DFT results

| Compound | System | Functional | Remark | Magnetic moment on W at its relaxed site [μ_B] | Nearest-neighbour distance from W at its equilibrium position [angstrom] |
|---|---|---|---|---|---|
| additional tungsten atom in the amorphous Cu50Zr50 matrix | relaxation started from the biggest holes in the network, averaged over sites | r2SCAN | a learned potential made the glass | 0 | 2.56 |